Simulation summary

formula & space group & method & result \\
\hline
TaPd$_{3}$Au$_{2}$ & Cmmm, No. 65 & r2SCAN & minimum Ta–Pd interatomic distance 2.74 Å; minimum Pd–Au interatomic distance 2.77 Å \\
BaAl4 & I4/mmm & r2SCAN & first-neighbor distance r(Al–Al) 2.56 Å; minimum Ba–Al interatomic distance 3.29 Å \\
CsPr$_{2}$Ag$_{3}$Te$_{5}$ & Cmcm, No. 63 & r2SCAN+rVV10 & minimum Ag–Te interatomic distance 2.78 Å; minimum Pr–Te interatomic distance 3.15 Å; minimum Cs–Te interatomic distance 3.79 Å \\
Ba8Ni3Si43 & R32 & r2SCAN & minimum Ni–Si interatomic distance 2.24 Å; first-neighbor distance r(Si–Si) 2.32 Å; minimum Ba–Si interatomic distance 3.22 Å \\
Y$_{3}$Mg$_{2}$RhIr$_{2}$Sn & Amm2, No. 38 & r2SCAN & minimum Rh–Sn interatomic distance 2.67 Å; minimum Mg–Rh interatomic distance 2.72 Å; minimum Mg–Ir interatomic distance 2.81 Å; minimum Y–Ir interatomic distance 2.97 Å; minimum Y–Rh interatomic distance 2.98 Å \\
Ag$_{2}$Au$_{3}$ & P4/m, No. 83 & r2SCAN & first-neighbor distance r(Au–Au) 2.88 Å; first-neighbor distance r(Ag–Ag) 2.89 Å; minimum Ag–Au interatomic distance 2.89 Å \\
PuSI & Pmmn, No. 59 & r2SCAN+rVV10 & minimum Pu–S interatomic distance 2.76 Å; minimum Pu–I interatomic distance 3.11 Å \\
CsKCuBr4 & P21/m & r2SCAN+rVV10 & minimum Cu–Br interatomic distance 2.36 Å; minimum K–Br interatomic distance 3.25 Å; minimum Cs–Br interatomic distance 3.56 Å \\
Ti$_{3}$Pt$_{4}$Zn$_{2}$ & C2/m, No. 12 & r2SCAN & minimum Ti–Pt interatomic distance 2.58 Å; minimum Pt–Zn interatomic distance 2.59 Å \\
GaGeI3 & Cmcm & r2SCAN+rVV10 & minimum Ge–I interatomic distance 2.98 Å; minimum Ga–I interatomic distance 3.20 Å \\
InBi$_{2}$ & P6/mmm, No. 191 & r2SCAN+rVV10 & first-neighbor distance r(Bi–Bi) 3.26 Å; first-neighbor distance r(In–In) 3.32 Å \\
Cu2ZnTiS4 & I-42m & r2SCAN & minimum Cu–S interatomic distance 2.29 Å; minimum Ti–S interatomic distance 2.30 Å; minimum Zn–S interatomic distance 2.34 Å \\
La$_{3}$PdCu$_{3}$ & Imm2, No. 44 & r2SCAN & first-neighbor distance r(Cu–Cu) 2.53 Å; minimum Pd–Cu interatomic distance 2.55 Å; minimum La–Cu interatomic distance 2.95 Å; minimum La–Pd interatomic distance 2.96 Å \\
Fr$_{2}$AgCmF$_{6}$ & Fm-3m, No. 225 & r2SCAN & minimum Cm–F interatomic distance 2.27 Å; minimum Ag–F interatomic distance 2.45 Å; minimum Fr–F interatomic distance 3.34 Å \\
Sc$_{2}$MoB$_{6}$ & P6/mmm, No. 191 & r2SCAN & first-neighbor distance r(B–B) 1.76 Å; minimum Mo–B interatomic distance 2.45 Å; minimum Sc–B interatomic distance 2.47 Å \\
Y$_{11}$Ni$_{4}$Zn$_{9}$ & Cmmm, No. 65 & r2SCAN & minimum Y–Ni interatomic distance 2.68 Å; first-neighbor distance r(Zn–Zn) 2.78 Å; minimum Ni–Zn interatomic distance 2.80 Å; minimum Y–Zn interatomic distance 3.02 Å \\